Within r2SCAN, PdCu6Ge (P-6m2) is found to have a DOS within ~0.2 eV of E_F of 0.277 states/eV per atom.